Calculated properties

process SnFBr2(g) + e⁻ → SnBr2(g) + F⁺(g) + 2e⁻ / r2SCAN-D4//ωB97X-D3(BJ) (remark: not checked against measurements) / thermochemical threshold energy at 0 K 20.68 eV